Computed values

formula  case  theory  remark  s-orbital spin population in the atom's PAW sphere [electrons]  α minus β p-electron population in the atom's PAW sphere [electrons]  local d spin magnetization in the PAW sphere [electrons]
a-InGaZnO4 model prepared by cooling at 3 K/ps  In atom (neighbours O at 2.06, 2.15, 2.23, 2.25, 2.27 and 2.33 Å; nearest metal Ga at 2.96 Å; 2.87 Å from the defect) at interstitial H (charge 0; as H on metal; nearest metals Zn at 1.7 Å, Ga at 2.2 Å, Ga at 2.7 Å, In at 2.9 Å and Zn at 3.2 Å)  LAK on r²SCAN geometries  a learned potential made the glass; this form is never the stable one in HSE06  -0.002  -0.003  -0.001